* Ga2SnBi2 (I4/mmm): r²SCAN+rVV10 shear modulus μ 12 GPa, Young's modulus 34 GPa